## Ga2Ni2Sr, slab cut parallel to the (001) plane, thickness ≈ 9 Å, indices referred to the ordered cell
PBEsol results
workfunction: 3.69 eV

## CuAu-ordered copper indium sulfide [P-4m2, no. 115], Co dopant on an In site (Co_In), 1/8 substitution
r2SCAN+rVV10 results
substitution energy E_sub: 0.86 eV

## rhombohedral W5Ta2(0001) [R-3m, no. 166], film thickness 12.9 Å
r2SCAN+SOC results
surface energy per unit area: 3.72 J m⁻²

## tetragonal Pt2CaB2C [I4/mmm, no. 139], neutral vacancy on the C sublattice (V_C), supercell of 30 atoms
r2SCAN results
density of states within about 0.4 eV of the Fermi energy: 0.179 states/eV per atom

## monoclinic Ga2In2SSe3 [Pm, no. 6], neutral vacancy on the Ga sublattice (V_Ga) (next to 1 Ga, 2 S and 1 Se), 32 atoms per supercell, pure elements as reference
BEEF-vdW results
remark: doubtful: it includes the strain energy of another functional's geometry
energy of formation: 2.49 eV

## trigonal Ga2Pd2ScY [P-3m1, no. 164]
HSE06 results
remark: doubtful: it includes the strain energy of another functional's geometry
formation energy from the elements: -1.01 eV/atom

## orthorhombic CoAl7Ir8 [Cmmm, no. 65], mid pair
HSE06 results
density of states within about 0.4 eV of the Fermi energy: 0.089 states/eV per atom
spin polarisation of the electronic states near the Fermi level: 8.63 %
total spin magnetic moment of the cell: 5.513 μ_B
largest on-site spin moment: 2.372 μ_B

## tetragonal NiMgCaGe2 [I-4m2, no. 119], Sr dopant on a Ca site (Sr_Ca), 1/5 substitution
HSE06 results
substitution energy E_sub: 0.12 eV